Calculated properties

Within HSE06 hybrid DFT, rhombohedral Cd<sub>4</sub>BeS<sub>4</sub>Se (space group R3m, rhombohedral) (remark: without LO-TO splitting) is found to have a highest zone-center phonon frequency of 622 cm-1.
Within DFT (PBEsol), monoclinic Nb<sub>5</sub>Hf (space group C2/m, monoclinic) (-1% uniaxial deformation along [100]) (remark: without LO-TO splitting) is found to have a highest zone-center phonon frequency of 198 cm-1.
rhombohedral CaScSe<sub>2</sub> (space group R-3m, rhombohedral) was studied in DFT (PBEsol) (remark: without LO-TO splitting), where its highest zone-center phonon frequency equals 246 cm-1.
Within DFT (PBEsol), tetragonal Ti<sub>2</sub>TaRh<sub>3</sub> (space group P4/mmm, tetragonal) (remark: without LO-TO splitting) is found to have a highest zone-center phonon frequency of 283 cm-1.
Within HSE06 hybrid DFT, rhombohedral In<sub>5</sub>Ga<sub>2</sub>P<sub>5</sub>As<sub>2</sub> (space group R3m, rhombohedral) ((0001) biaxial strain, ε = +0.75%) (remark: without LO-TO splitting) is found to have a highest zone-center phonon frequency of 369 cm-1.
orthorhombic Cs<sub>2</sub>PdS<sub>2</sub> (space group Immm, orthorhombic) was studied in r2SCAN meta-GGA (remark: without LO-TO splitting), where its highest zone-center phonon frequency equals 310 cm-1.
Within HSE06 hybrid DFT, tetragonal SrAuCuGe<sub>2</sub> (space group I-4m2, tetragonal) ((001)-plane biaxial strain: +2.25%, cell clamped out of plane) (remark: without LO-TO splitting) is found to have a highest zone-center phonon frequency of 206 cm-1.
trigonal NaLi<sub>2</sub>AcP<sub>2</sub> (space group P-3m1, trigonal) was studied in r2SCAN meta-GGA (remark: without LO-TO splitting), where its highest zone-center phonon frequency equals 369 cm-1.